Calculated properties

Within r2SCAN, Rh self-diffusion along the coincidence interface of Rh(111) with N-terminated WC-type TaN(0001) (matched at 16:13 surface cells, rotated by 13.9°, TaN strained by 1.5% and 1.5%) (remark: this method missed its lab check; an idealized interface; may depend on the cell's width) is found to have a migration barrier of the Rh self-interstitial (along [-101]) of 1.40 eV and a migration barrier of the Rh self-interstitial (along [1-21]) of 1.40 eV.
layered hexagonal (held flat) GaN with Ca on 25% of the cation sites and Si on 25% of the cation sites (stress-free, one quasi-random Ga24Ca12Si12N48 cell) was studied in r2SCAN+rVV10 (remark: not checked against measurements), where its lattice constant a equals 3.395 Å and its lattice constant c equals 4.842 Å.
the surface reaction Ru(acac)(CO)(ads) → Ru(CO)(ads) + acac(ads) on Ru(10-15) (acac: acetylacetonate) was studied in RPBE//rev-vdW-DF2 (remark: this method puts whole depositions too far uphill), where its reaction energy (each species adsorbed separately) equals -0.32 eV.
HCOOH on F-precovered Mo(110) (7.1 F/nm²) (1.12 nm² cell) was studied in rev-vdW-DF2 (remark: the layer rearranges into a higher form than its reference, and a lower one may exist), where its net Bader charge on the adsorbate equals -0.86 e, its work function change on adsorption equals -0.58 eV and its highest harmonic wavenumber of the adsorbate equals 3484 cm-1.
the gas-phase reaction e + CH2NH2 → CH2⁺ + NH2 + 2e (parent molecule: aminomethyl radical) was studied in ωB97M-V//ωB97X-D3(BJ) (remark: not checked against measurements), where its thermochemical threshold energy at 0 K equals 14.68 eV.
Within PBEsol ΔSCF on r2SCAN geometries, interstitial oxygen (O(i)) in α-quartz SiO2 (space group P3221) (charge -2, atom: Si with 5 O at 1.67 to 1.76 Å and 1 Si at 2.58 Å, 1.7 Å from the defect) (remark: such values missed their lab check; the frozen core may make Si's shifts 10 to 20% too large) is found to have a core-level Si 2p binding-energy shift (relative to the perfect crystal) of -3.01 eV.
A Ga atom (neighbours O at 1.83, 1.83 and 1.86 Å; H at 1.64 Å; nearest metal Zn at 3.09 Å; 1.64 Å from the defect) at an O vacancy holding two H (charge +2; as one H on metal and a hydroxyl; the missing O was bonded to 1 Ga and 2 Zn; nearest metals Ga at 2.1 Å, Zn at 2.2 Å, Zn at 2.5 Å, Zn at 3.3 Å and Ga at 3.9 Å) in a-InGaZnO4 (low density, 5.53 g/cc) was studied in HSE06 ΔSCF on r2SCAN geometries (remark: not checked against measurements; a learned potential made the glass; without the cell's charged background, about 0.2 eV higher per unit of positive charge), where its core-level Ga 2p binding-energy shift (relative to its element's mean in the defect-free film) equals -0.01 eV.
EtCpH adsorbed on Ru/Si-terminated CsCl-type RuSi(110) (EtCpH: 1-ethylcyclopentadiene) was studied in r2SCAN+rVV10//rev-vdW-DF2 (remark: the same calculation in rev-vdW-DF2 missed its lab check), where its adsorption energy (negative if bound) equals -1.57 eV and its formation energy (against CH4(g) and H2(g)) equals 6.45 eV.
magnesium-doped ZrO2 in the polar Pca2_1 phase, Mg on 3.12% of cation sites with compensating V_O on 1.56% of O sites ((111) film at -1% biaxial strain, one quasi-random Zr31MgO63 cell, lowest unconstrained path found for polarization reversal in 32 formula units) was studied in r2SCAN (remark: not checked against measurements), where its switching barrier equals 26.5 meV per formula unit.
Within r2SCAN+rVV10, the reaction H(g) + NH2* → NH* + H2(g) (abstraction by a radical) at a surface Si atom on 4H-SiC (11-20) surface with the remaining sites H-covered (a neighbouring C bears H, 1.07 nm² cell) (remark: not checked against measurements) is found to have an adsorption energy before reaction (negative if bound) of -0.11 eV, a reaction energy (from the separated reactants to the separated products) of 0.11 eV, a reaction energy (from the separated reactants to the adsorbed products, before desorption) of 0.06 eV and a desorption energy of the gaseous product of 0.05 eV.
Within optB88-vdW on rev-vdW-DF2 geometries, an ordered monolayer of the phosphonic acid C11H25O3P (R-PO(OH)2 → RPO3H* + H*, R = undecyl, H* on a surface anion) on clean (-111) surface of monoclinic HfO2 (2.29 molecules per nm², 1 per cell) (remark: this kind of calculation missed its lab check; such changes were mostly too negative; protons moved, so the layer isn't quite the equation's product) is found to have a change in work function on coating (the step in the vacuum level, with no band bending) of -1.35 eV.
the aqueous oxidation of the Si-Si bond of SiH(OH)-SiH2 in the ring SiH(OH)(SiH2)4 (a cluster model of amorphous silicon) by HO2⁻ (3 further explicit waters, etchant at 1 mol/L, multistep oxidation) was studied in r2SCAN-D4/SMD//B3LYP-D4 (remark: this method missed its lab check), where its Gibbs energy barrier at 25 °C (largest rise from the reactants or any minimum reached first) equals 29.6 kJ/mol and its log10 of the Eyring rate per bond in s⁻¹ (25 °C, 1 mol/L of etchant) equals 7.6.
gaseous ZnC12H20N2S4, the monomer of Zn2(C6H10NS2)4 (C6H10NS2 has SMILES S=C([S-])N1CCCCC1) (from the crystal with space group P-1, 1 formula unit per primitive cell) was studied in rev-vdW-DF2, where its dipole moment equals 0.85 D.
Within PBEsol, polar orthorhombic (Pca21) HfO2 with La on 6.25% of the cation sites, compensating vacancies on 1.56% of the O sites and uncompensated vacancies on 3.12% of the O sites (stress-free, one quasi-random Hf30La2O61 cell, single domain, axis 1 the long one and 3 along the polarization as counted from fluorite) (remark: not checked against measurements; the gap is narrow, which makes responses unsure) is found to have an elastic constant C11 of 346 GPa, an elastic constant C22 of 352 GPa, an elastic constant C33 of 346 GPa, an elastic constant C23 of 121 GPa, an elastic constant C13 of 111 GPa and an elastic constant C12 of 138 GPa.
Within RPBE//rev-vdW-DF2, Ti(CH3)2Cp adsorbed on Al-terminated Al3Ti(110) (remark: the same calculation in rev-vdW-DF2 missed its lab check) is found to have a formation energy (against Ti(s), CH4(g) and H2(g)) of 7.18 eV.
rock salt AlN with Ca on 4.17% of the cation sites and Hf on 4.17% of the cation sites (stress-free, one quasi-random Al44Ca2Hf2N48 cell) was studied in r2SCAN (remark: not checked against measurements), where its lattice constant a equals 4.110 Å.
Within r2SCAN+rVV10, Cu single atom + 2 V_Se2 (adjacent columns) in free-standing 1H-MoSe2 monolayer (remark: not checked against measurements; leaving the opening costs more) is found to have a barrier to pass through the sheet from where it lands of 1.31 eV.
Within r2SCAN+rVV10, 1,3-diisopropyltriazene adsorbed on bare Cu(111) (coverage 0.67 per nm², intact) is found to have a net Bader charge on the adsorbate of 0.03 e and a work function change on adsorption of -0.88 eV.
Within PBEsol, Si substituting for Al at the Σ3 (111)[1-10] symmetric tilt grain boundary in CsCl-type NiAl (1.76 solute atoms per nm²) (remark: not checked against measurements) is found to have a segregation energy from the same sort of site in bulk NiAl (negative if bound) (most stable site) of -0.15 eV.
Within transition-state theory on HSE06-D3(BJ)//r2SCAN+rVV10, the reaction [C6H6N]* + Mo(NtBu)2(NMe2)2 → NMe2* + [C6H6N]Mo(NtBu)2(NMe2) (Mo(NtBu)2(NMe2)2 = bis(tert-butylimido)bis(dimethylamido)molybdenum) at a full inhibitor layer of aniline (bound by aniline + OH* → C6H6N* + H2O; 4.5 per nm²) on OH-terminated amorphous Al2O3 (7.2 OH nm⁻²) (1.11 nm² cell, gas at 10 Pa) (remark: not checked against measurements; a higher saddle may lie on the way; a surface atom is drawn up, over an unknown barrier; an inhibitor lifts off the surface, over an unknown barrier; from a constrained structure, not a true saddle; includes a rearrangement of the surface; one patch of a glass that a learned potential made; the slab has a lower form; the top may be a constrained point on the way into the layer; with estimated vibrations) is found to have a log10 of the reaction probability per collision (250 °C) of -36.2.
An O atom (bonded to 3 In and 1 Zn; 3.51 Å from the defect) at interstitial H (charge -1; as a hydroxyl; nearest metals Zn at 2.3 Å, Zn at 2.4 Å, In at 2.5 Å, In at 2.7 Å and In at 3.3 Å) in amorphous oxide with a metal composition of In:Ga:Zn = 2:1:2 was studied in HSE06 on r2SCAN geometries (remark: such values missed their lab check; a learned potential made the glass; metals trap two of the electrons, and in HSE06 such forms are almost never as stable as charge +1; includes a lasting rearrangement of the glass), where its quadrupole coupling C_Q of ¹⁷O equals -3.12 MHz.
Within PBEsol on r2SCAN geometries, interstitial Mo in amorphous Hf41Si11N48 (relaxed from the largest voids, mean over sites) (remark: not checked against measurements; a learned potential made the glass) is found to have a solution energy (against bulk Mo) of 0.94 eV.
the transition state in the aqueous oxidation of the Si-Ge bond of SiH2(GeH3)-GeH3 (a cluster model of SiGe) by H2O2 with HF (3 further explicit waters, etchant at 1 mol/L, its parts already together, one-step oxidation; at this point: Si-O forms, Ge-O forms, Si-Ge breaks, O-O breaks and 4 H transfers) was studied in ωB97M-V/SMD//B3LYP-D4, where its Si-Ge Wiberg bond order (bond to the leaving group) equals 0.73, its intrinsic atomic orbital charge on the central Si equals 0.63 e, its intrinsic atomic orbital charge on the leaving Ge equals 0.18 e and its Si-O Wiberg bond order (forming bond) equals 0.47.
Within r2SCAN+rVV10, a freestanding Hf0.5Zr0.5O2 membrane with (001) faces and 3 cation layers, derived from the polar oIII polymorph (Pca2_1) (polar axis c, Hf and Zr in alternate planes, with 2 H2O taken up on each face and 1 × (H⁺ taken off on the positive face and H⁺ added on the negative face) per 26 Å² cell) (remark: not checked against measurements; sensitive to the arrangement of H; the k-mesh can miss a band edge) is found to have an electron affinity (from the bulk band edge, polarization's positive face) of 1.57 eV and an electron affinity (from the bulk band edge, polarization's negative face) of 1.10 eV.